Computed values

Crystal	Space group	System	Method	Remark	Initial-state In 3d core-level binding-energy shift relative to the perfect crystal, averaged over 2 atoms 2.8 Å from the defect center [eV]	Initial-state In 3d core-level binding-energy shift relative to the perfect crystal, averaged over 2 atoms 4.4 Å from the defect center [eV]
bixbyite In2O3	Ia-3	Al on In's site next to Zn on In's site, charge -1, on the In site with 6 O at 2.18 Å and the In site with 6 O at 2.13 to 2.23 Å	r2SCAN meta-GGA	such values missed their lab check, which had only other elements	-0.41	-0.24